DFT results

Formula & Space group & Case & Functional & Calculated band gap [eV] \\
\hline
CdMgS$_{4}$Zn$_{2}$(11-20) surface & R3m & 9.8 Å thick & DFT (PBEsol) & 2.27 \\